DFT results

## NaCa$_2$AsO (P4/mmm)
MACE-MPA-0+D3(BJ) (machine-learned potential) results
remark: without LO-TO splitting
maximum zone-center phonon frequency (no LO-TO splitting): 456 cm^-1